DFT results

Crystal, Space group, System, Theory, Largest local spin magnetic moment μ_spin [μ_B]
Cs₄IrO₄ (cesium iridium oxide), "C2/m, no. 12", "(010) surface plane, 13.3 Å slab", HSE, 1.722
CsNiBr₃ (cesium nickel bromide), "P6₃/mmc, no. 194", -, GGA-PBEsol, 1.370